According to r2SCAN+rVV10, Cu₂GeTe₄Zn [#121] (at a temperature of 300 K) has a median mean free path Λ of thermal energy carriers of 140 nm, a median group velocity of heat-carrying phonons of 2.0 km/s and a τ_median of heat-conducting phonons of 77 ps.
At the r2SCAN+U level, Mn2CrSbO6 [P21/c] (at 300 K) shows a κ_lat of 4.5 W/(m·K), a lattice thermal conductivity without isotope scattering of 4.5 W/(m·K), a phonon thermal conductivity κ_ph in grains of size 100 nm of 3.1 W/(m·K), a lattice thermal diffusivity of 1.5 mm²/s, a constant-volume heat capacity of 3.00 MJ/(m³ K) and a mode-heat-capacity-weighted average anharmonic linewidth as a percentage of frequency of 2.7.